Simulation summary

Formula; Symmetry; Case; Theory; DOS near EF (about ±0.2 eV) [states/eV per atom]
Hf3SnSe8; P-3m1; sheet, 1 layer; PBEsol; 0.138